Simulation summary

Al<sub>2</sub>HfTi<sub>2</sub>, (100)-oriented slab, thickness ≈ 7 Å, indices referred to the ordered cell, Mg substituted for the outermost Al by HSE12s (remark: doubtful) → electronic DOS in a window of about ±0.2 eV centered on the Fermi energy 0.632 states/eV per atom
InNY<sub>2</sub>(001) (Cmcm), 7.2-Å-thick slab by DFT-r2SCAN → electronic DOS in a window of about ±0.2 eV centered on the Fermi energy 0.602 states/eV per atom
ScSnSr, (100)-oriented slab, thickness ≈ 7 Å, indices referred to the ordered cell, Mn substituted for the outermost Sc by rev-vdW-DF2 → electronic DOS in a window of about ±0.2 eV centered on the Fermi energy 0.958 states/eV per atom, DOS spin polarization near E<sub>F</sub> -37.28 %, highest spin magnetic moment among all atomic sites 3.689 Bohr magnetons
HfNb6Mo2, (001) film, about 9 Å thick (on the ordered crystal's own axes), with Ti for the outermost Nb by DFT-HSE06 → electronic DOS in a window of about ±0.2 eV centered on the Fermi energy 0.734 states/eV per atom
S<sub>2</sub>Se<sub>2</sub>TiZr (P2/m), 2D slab, 2 ML by LDA (VWN) → electronic DOS in a window of about ±0.2 eV centered on the Fermi energy 0.123 states/eV per atom
Al<sub>5</sub>Ni<sub>3</sub>Ru<sub>2</sub>(100) (Cmmm), 6.1-Å-thick slab by r2SCAN+rVV10 → electronic DOS in a window of about ±0.2 eV centered on the Fermi energy 0.660 states/eV per atom
Zr2SeTe3 (Pm) by rev-vdW-DF2 → electronic DOS in a window of about ±0.2 eV centered on the Fermi energy 0.261 states/eV per atom
PtTe<sub>2</sub>Ti<sub>6</sub>(10-10) (P-62m), 12.5-Å-thick slab by r2SCAN+SOC → electronic DOS in a window of about ±0.2 eV centered on the Fermi energy 1.118 states/eV per atom
Ir<sub>3</sub>Rh, (111)-oriented slab, ~9 Å thick, outermost Rh replaced by Zr by rev-vdW-DF2 (remark: doubtful) → electronic DOS in a window of about ±0.2 eV centered on the Fermi energy 0.895 states/eV per atom
Fe<sub>2</sub>Si<sub>2</sub>U(100) (I4/mmm), 7.8-Å-thick slab by vdW-DF-cx+SOC (remark: doubtful) → electronic DOS in a window of about ±0.2 eV centered on the Fermi energy 1.422 states/eV per atom, highest spin magnetic moment among all atomic sites 1.303 Bohr magnetons, largest absolute orbital contribution to an atom's magnetic moment 1.099 Bohr magnetons
NbSiTa, (110)-oriented slab, approximately 9 Å in thickness, {112}-oriented in the parent tetragonal frame, tungsten in place of the outermost tantalum by mBEEF → electronic DOS in a window of about ±0.2 eV centered on the Fermi energy 0.707 states/eV per atom
CoIrMo<sub>2</sub>(110) (P4/mmm), 5.7-Å-thick slab by HISS → electronic DOS in a window of about ±0.2 eV centered on the Fermi energy 0.767 states/eV per atom
HfMoAs (P-62m), (10-10) surface, 6.1 Å film by DFT-r2SCAN → electronic DOS in a window of about ±0.2 eV centered on the Fermi energy 0.705 states/eV per atom
Ge<sub>2</sub>PtRh(100) (Pmn2<sub>1</sub>), 9.1-Å-thick slab by r2SCAN+rVV10 → electronic DOS in a window of about ±0.2 eV centered on the Fermi energy 0.453 states/eV per atom
Ba<sub>8</sub>Ca(100) (I4/mmm), 12.8-Å-thick slab by HISS → electronic DOS in a window of about ±0.2 eV centered on the Fermi energy 1.394 states/eV per atom
Fe<sub>2</sub>MoPt<sub>3</sub>(110) (P4/mmm), 7.6-Å-thick slab by WC → electronic DOS in a window of about ±0.2 eV centered on the Fermi energy 0.987 states/eV per atom, DOS spin polarization near E<sub>F</sub> -35.29 %, highest spin magnetic moment among all atomic sites 3.241 Bohr magnetons